Calculated properties

GGA-PBEsol run on SnGe2Si3N8 (C2/m), +3.6% uniaxial strain along [100], other dimensions held (remark: doubtful) finished: mean electronic relative permittivity = 6.530
GGA-PBEsol run on gallium vanadium oxide (GaVO4) (P-421m) (remark: doubtful) finished: mean electronic relative permittivity = 9.732, long-wavelength refractive index (mean over directions) = 3.120
GGA-PBEsol run on indium gallium phosphide (InGa3P4) (R3m), +3% biaxial strain in the (0001) plane (remark: doubtful) finished: mean electronic relative permittivity = 11.74, long-wavelength refractive index (mean over directions) = 3.426
GGA-PBE run on ScInN2 (P4/mmm) (remark: doubtful) finished: mean electronic relative permittivity = 10.70